DFT results

According to vdW-DF3-opt1, SnNi5Sb [#123] (in the Pt5SnSb lattice) has a calculated band-gap energy of 0.00 eV.
According to DFT (LDA), HgBaRbSb [#216] has a calculated band-gap energy of 0.69 eV.
At the hybrid DFT (HSE06) level, AlCoIrTa [#160] shows a calculated band-gap energy of 1.13 eV.
According to hybrid DFT (HSE06), CdPb2S2Se [#139] has a calculated band-gap energy of 0.61 eV.
According to BLYP, CuPt [#99] has a calculated band-gap energy of 0.00 eV.
In the lab, FePt (P4/mmm) shows a band gap of 0 eV (metallic, no gap). At the DFT (r2SCAN) level, iron platinum [#38] shows a calculated band-gap energy of 0.00 eV.
According to rev-vdW-DF2, Ni2ZrMg [#71] has a calculated band-gap energy of 0.00 eV.
At the hybrid DFT (HSE06) level, InCoIrSc [#119] shows a calculated band-gap energy of 0.00 eV.
At the hybrid DFT (HSE06) level, InRuSc2 [#123] (at 1.5 gigapascals) shows a calculated band-gap energy of 0.00 eV.
At the DD-RSH-CAM level, TiRb2F4Cl2 [#12] shows a calculated band-gap energy of 7.84 eV.
According to rev-vdW-DF2, ordered ReSTe0.5Se0.5 [#44] has a calculated band-gap energy of 0.00 eV.
At the HSE12s level, ordered AlP0.5Sb0.5 [#12] shows a calculated band-gap energy of 0.00 eV.